Ti-Ag-Al compound TiAgAl₃ (space group R3m), neutral native Al interstitial, supercell size: 35 atoms
functional: MS-B86bl
DOS within ~0.4 eV of EF: 0.446 states/eV per atom

Y₈CSe₃S₄ (space group R3̄m), neutral C-on-S antisite defect (site 2 of 2), supercell size: 32 atoms
functional: DFT-r2SCAN
DOS within ~0.4 eV of EF: 0.308 states/eV per atom

thorium platinum silicide ThPt₂Si₂ (space group Fmmm)
functional: DFT-PBEsol
DOS within ~0.4 eV of EF: 0.544 states/eV per atom
GH: 55.95 GPa
VRH Young's modulus: 151.8 GPa
VRH Poisson's ratio: 0.357
aggregate compressional wave velocity VP: 4.427 km/s
speed of sound (shear waves, polycrystal): 2.090 km/s

TiPd2Zn3 (space group P4mm), Al substituting for Zn (next to 5 Pd, 1 Ti and 8 Zn), 1 in 12
functional: DFT-HSE06
DOS within ~0.4 eV of EF: 0.333 states/eV per atom
spin polarization near the Fermi level: 14.10 %
highest spin magnetic moment among all atomic sites: 1.077 μB

Ru6IrAg (space group P4/mmm)
functional: r²SCAN+SOC
DOS within ~0.4 eV of EF: 1.135 states/eV per atom

magnesium rhodium tin germanide Mg₂Rh₄SnGe (space group P4/mmm), neutral Mg-on-Sn antisite defect, supercell size: 32 atoms
functional: DFT-r2SCAN
DOS within ~0.4 eV of EF: 0.270 states/eV per atom

Ba-Sr-La-In compound BaSr₂LaIn₄ (space group I4/mmm)
functional: WC
DOS within ~0.4 eV of EF: 0.657 states/eV per atom

Zr-Au-Ag compound Zr₂AuAg (space group I4/mmm), Ag-site Cd, sublattice concentration 1/8
functional: DFT-PBEsol
DOS within ~0.4 eV of EF: 0.916 states/eV per atom

hafnium tin sulfide HfSnS₂ (space group R3̄m), neutral Hf vacancy, supercell size: 36 atoms
functional: SG4
DOS within ~0.4 eV of EF: 0.340 states/eV per atom

Fe-Co-Pt compound Fe₄Co₇Pt₃ (space group P4mm), Fe-site Ag (site 1 of 4), dopant: Ag, 25%
functional: DFT-PBEsol
DOS within ~0.4 eV of EF: 1.001 states/eV per atom
spin polarization near the Fermi level: -56.74 %
net μ_spin per cell: 21.52 μB
highest spin magnetic moment among all atomic sites: 2.712 μB

Mg-Sc-Zr compound Mg₃ScZr₂ (space group C2/m), Zr-site Ti (next to 3 Mg, 3 Sc and 6 Zr), sublattice concentration 1/12
functional: optB88-vdW
DOS within ~0.4 eV of EF: 0.937 states/eV per atom

CaAu4Al8Si (space group P4mm), neutral Au-on-Al antisite (site 1 of 4), 28-atom cell
functional: r²SCAN-L
DOS within ~0.4 eV of EF: 0.287 states/eV per atom

Ti-Co compound Ti₃Co (space group C2/m)
functional: optPBE-vdW
DOS within ~0.4 eV of EF: 1.307 states/eV per atom

W-Mo compound WMo₇ (space group P4/mmm)
functional: rev-vdW-DF2
DOS within ~0.4 eV of EF: 0.670 states/eV per atom

In₆AsSb₅ (space group P1̄)
functional: vdW-DF2
DOS within ~0.4 eV of EF: 0.586 states/eV per atom

Y-Cu-Ga compound YCu₂Ga₂ (space group I4/mmm)
functional: DFT-HSE06
DOS within ~0.4 eV of EF: 0.384 states/eV per atom

ruthenium niobium oxide RuNbO₄ (space group P4̄2₁m), O-site Se (next to 1 Nb and 2 Ru), sublattice concentration 1/16
functional: DFT-PBEsol
DOS within ~0.4 eV of EF: 0.352 states/eV per atom

Ni-Fe compound Ni₃Fe (space group P6₃/mmc)
functional: DFT-PBEsol
DOS within ~0.4 eV of EF: 0.831 states/eV per atom
spin polarization near the Fermi level: -53.88 %
highest spin magnetic moment among all atomic sites: 2.821 μB
measured: Ni3Fe (phase not stated): ordered moment = 2.97 μB (for Fe, ordered alloy, order about 0.9 assumed, neutron diffraction)

Zr-Ir compound ZrIr₂ (space group I4₁/amd)
functional: DFT-HSE06
DOS within ~0.4 eV of EF: 0.437 states/eV per atom

Rh-Cu compound RhCu (space group P4/nmm)
functional: HSE12s
DOS within ~0.4 eV of EF: 0.537 states/eV per atom

scandium nitride Sc₂N (space group R3̄m)
functional: BEEF-vdW
DOS within ~0.4 eV of EF: 0.815 states/eV per atom

VAu3 (space group I4/mmm)
functional: DFT-PBEsol
DOS within ~0.4 eV of EF: 0.869 states/eV per atom
highest spin magnetic moment among all atomic sites: 2.192 μB

Fe-Co-Pd-Ni compound Fe₆Co₂Pd₃Ni (space group P4mm), Fe-site Cr (site 3 of 6), dopant: Cr, 8.33%
functional: DFT-PBEsol
remark: doubtful
DOS within ~0.4 eV of EF: 0.881 states/eV per atom
spin polarization near the Fermi level: -51.17 %
net μ_spin per cell: 36.27 μB
highest spin magnetic moment among all atomic sites: 2.907 μB

vanadium telluride V₃Te (space group Pm3̄n), vanadium-site Ta, sublattice concentration 1/24
functional: MS0
DOS within ~0.4 eV of EF: 0.611 states/eV per atom